{"formula": "AlSiTe3", "sg": "P-31m", "xc": "diffusion Monte Carlo on cohesion (with LDA's fixed nodes)", "cohesive energy by diffusion Monte Carlo [eV per atom]": 3.449}
{"formula": "wurtzite BeO", "sg": "P63mc", "expt.": "cohesive energy 1172 kJ/mol (heats of formation)", "xc": "diffusion Monte Carlo on cohesion (with LDA's fixed nodes)", "cohesive energy by diffusion Monte Carlo [eV per atom]": 6.12}
{"formula": "Mg2AsN3", "sg": "Cmc21", "xc": "diffusion Monte Carlo on cohesion (with LDA's fixed nodes)", "cohesive energy by diffusion Monte Carlo [eV per atom]": 4.13}
{"formula": "MgBe2Te3", "sg": "Cc", "xc": "diffusion Monte Carlo on cohesion (with LDA's fixed nodes)", "cohesive energy by diffusion Monte Carlo [eV per atom]": 3.26}
{"formula": "Sr2SiS4", "sg": "P21/m", "xc": "diffusion Monte Carlo on cohesion (with LDA's fixed nodes)", "cohesive energy by diffusion Monte Carlo [eV per atom]": 4.65}
{"formula": "akimotoite (magnesium metasilicate)", "xc": "diffusion Monte Carlo on cohesion (with LDA's fixed nodes)", "cohesive energy by diffusion Monte Carlo [eV per atom]": 5.93}
{"formula": "Be3N2", "sg": "P63/mmc", "xc": "diffusion Monte Carlo on cohesion (with LDA's fixed nodes)", "cohesive energy by diffusion Monte Carlo [eV per atom]": 5.16}
{"formula": "K3O(NO2)", "sg": "I4cm", "xc": "diffusion Monte Carlo on cohesion (with LDA's fixed nodes)", "cohesive energy by diffusion Monte Carlo [eV per atom]": 3.18}
{"formula": "BaSc2O4", "sg": "C2/c", "xc": "diffusion Monte Carlo on cohesion (with LDA's fixed nodes)", "cohesive energy by diffusion Monte Carlo [eV per atom]": 6.55}
{"formula": "vacancy-ordered double perovskite Rb2TeCl6", "sg": "Fm-3m", "xc": "diffusion Monte Carlo on cohesion (with LDA's fixed nodes)", "cohesive energy by diffusion Monte Carlo [eV per atom]": 2.75}
{"formula": "cubic aluminum arsenide", "expt.": "cohesive energy 3.88 eV per atom (zincblende)", "xc": "diffusion Monte Carlo on cohesion (with LDA's fixed nodes)", "cohesive energy by diffusion Monte Carlo [eV per atom]": 3.83}
{"formula": "Sr2Mg(CO3)3", "sg": "P31c", "xc": "diffusion Monte Carlo on cohesion (with LDA's fixed nodes)", "cohesive energy by diffusion Monte Carlo [eV per atom]": 5.83}
{"formula": "zinc-blende boron phosphide", "sg": "F-43m", "expt.": "cohesive energy 229 kcal/mol (four-coordinate structure)", "xc": "diffusion Monte Carlo on cohesion (with LDA's fixed nodes)", "cohesive energy by diffusion Monte Carlo [eV per atom]": 5.19}
{"formula": "4H-silicon carbide", "sg": "P63mc", "expt.": "SiC (phase not stated): cohesive energy 1230 kJ/mol", "xc": "diffusion Monte Carlo on cohesion (with LDA's fixed nodes)", "cohesive energy by diffusion Monte Carlo [eV per atom]": 6.52}
{"formula": "γ-eucryptite (LiAlSiO4)", "sg": "Pc", "xc": "diffusion Monte Carlo on cohesion (with LDA's fixed nodes)", "cohesive energy by diffusion Monte Carlo [eV per atom]": 6.06}
{"formula": "cesium hypophosphite (CsH2PO2)", "sg": "Pnma", "xc": "diffusion Monte Carlo on cohesion (with LDA's fixed nodes)", "cohesive energy by diffusion Monte Carlo [eV per atom]": 3.83}